First-principles data

the reaction Si2H6* → SiH3SiH2* + H* on Ni-terminated δ-Ni2Si(100) (axes b < a < c) precovered with 2.9 CH2CHCH2 per nm², 1.05 nm² cell by harmonic transition-state theory on RPBE//rev-vdW-DF2 (remark: the layer rearranges into a higher form than its reference, and a lower one may exist; it may split as it lands) → log10 of the rate constant of the forward reaction in s⁻¹ at 200 °C 13.0, log10 of the rate constant of the forward reaction in s⁻¹ at 300 °C 13.1, log10 of the rate constant of the forward reaction in s⁻¹ at 400 °C 13.1
W(110), with half a layer of O in threefold hollows (2×1), etch step *W + *OH + HCl(g) → *W-Cl + H2O(g) (HCl turning OH into H2O; once the site has reacted with 1 HCl), 1.13 nm² cell by RPBE//r2SCAN+rVV10 (remark: not checked against measurements; other bonds change too) → energy of the separated products relative to the separated reactants, at the most favourable site found -0.46 eV
gas-phase oxygen transfer Ir(EtCp)(CO) + N2O → IrO(EtCp)(CO) + N2 by PBE0-D3(BJ)//ωB97X-D3(BJ) (remark: the same calculation in ωB97M-V missed its lab check on transition metals' reaction enthalpies; strong spin-orbit coupling is left out) → 298 K reaction enthalpy -209.7 kJ/mol
Pd at the Mo(110)/β-Si3N4(0001) coincidence interface, areal solute density 1/1.05 nm⁻², commensurate 15:2 surface cells, θ = 19.5°, ε(Si3N4) = 3.6%, 1.5% by RPBE (remark: the same calculation in r2SCAN missed its lab check; an idealized interface, with no sites tried inside the Si3N4; the fracture surfaces are metastable) → Rice-Wang change in work of separation per solute atom, solute on the Mo fracture surface (negative if embrittling) 0.10 eV
InSb (F-43m) with Ga on 3.12% of the In sites (4.5×10²⁰ cm⁻³), periodic array of neutral dopants, at the undoped r2SCAN+rVV10 lattice by DFT (r2SCAN) (remark: not checked against measurements) → mean linear strain ε_lin if the fixed-cell constraint were released -0.200 %, dopant-induced linear strain normalized to dopant density -4.43 Å^3, calculated ΔEg from dopant-induced strain only 0.036 eV
fourth intermediate in the aqueous cleavage of the B-N bond of B(NH2)2-NHB(NH2)2 (a cluster model of boron nitride) by HF with H3O⁺, 3 further explicit waters, etchant at 1 mol/L, its parts already together, associative path; at this point: adduct by B3LYP-D4/C-PCM → d(B–N) for the bond to the leaving group 1.592 angstrom, B–F bond distance (new bond) 1.428 angstrom, angle of the new bond relative to the bond to the leaving group 106 degrees
tetragonal SrTiO3 (I4/mcm), Ir on Ti's site, charge 0, spin 1/2, about C1 symmetry, nucleus: Ir with 6 O at 1.95 to 2.01 Å, part of the defect and with the most spin by r2SCAN on HSE06 geometries (remark: transition-metal guests' couplings missed their lab check; some of the distortion may be the host's own; the orbital term is left out, and may be large; the isotropic part lacks core polarization; in a test radical the isotropic part was over 25% off the all-electron value) → anisotropic ¹⁹³Ir hyperfine constant b (A∥ = a + 2b) -18.1 MHz
solid C10H30O11Si8 (SMILES C[Si]1(C)O[Si]2(C)O[Si]3(C)O[Si](C)(C)O[Si]4(C)O[Si](C)(O2)O[Si](C)(O1)O[Si](C)(O3)O4), molecular crystal, space group Pnna, 8 formula units per primitive cell by PBE0-D4//rev-vdW-DF2 (remark: the same calculation in rev-vdW-DF2 missed its lab check on differences between like compounds) → vibrationless sublimation energy Δ_subE at 0 K 153.6 kJ/mol, Δ_subH at 298 K (approximated by static Δ_subE − 2RT) 148.6 kJ/mol, dispersion component (D4) of the static energy of sublimation 175.3 kJ/mol